Q: What does r2SCAN+U+rVV10 shifted to the HSE06 gap give for Fe₂SbCl₈ (C2/m)?
A: The theoretical maximum power conversion efficiency of a 0.5 μm thick solar cell from direct absorption is 5.0 %.

Q: What does r2SCAN shifted to the HSE06 gap give for GeTa₃(PO₄)₆ (R3)?
A: The theoretical maximum power conversion efficiency of a 0.5 μm thick solar cell from direct absorption is 13.4 %.